{"formula": "InLiO", "sg": "Cmmm", "case": "under -0.8% of biaxial strain in the (110) plane (on the ordered crystal's own axes)", "xc": "PBEsol", "average DOS within approximately ±0.4 eV of the Fermi level [states/eV per atom]": 0.158}
{"formula": "Nb4 Ni1 Si1", "sg": "#124", "xc": "SCAN", "average DOS within approximately ±0.4 eV of the Fermi level [states/eV per atom]": 0.794}
{"formula": "C3 Hf2 Zr1", "sg": "#71", "case": "sulfur substituting for carbon (SC) (site 2 of 2), 1/15 substitution", "xc": "PBE", "average DOS within approximately ±0.4 eV of the Fermi level [states/eV per atom]": 0.161}
{"formula": "N3 Sc1 Zr2", "sg": "#71", "xc": "r²SCAN", "average DOS within approximately ±0.4 eV of the Fermi level [states/eV per atom]": 0.250}
{"formula": "Ge1 Mo1 Si3 W1", "sg": "#8", "xc": "PBEsol", "average DOS within approximately ±0.4 eV of the Fermi level [states/eV per atom]": 0.154}
{"formula": "Pd1 Ru1 Si4", "sg": "#166", "xc": "PBE", "average DOS within approximately ±0.4 eV of the Fermi level [states/eV per atom]": 0.364}
{"formula": "SrPd5", "sg": "P6/mmm", "case": "Ba substituting for Sr, 1 in 6", "xc": "r²SCAN", "average DOS within approximately ±0.4 eV of the Fermi level [states/eV per atom]": 0.812}
{"formula": "B5 P8 Sc3", "sg": "#6", "xc": "PBEsol", "average DOS within approximately ±0.4 eV of the Fermi level [states/eV per atom]": 0.271}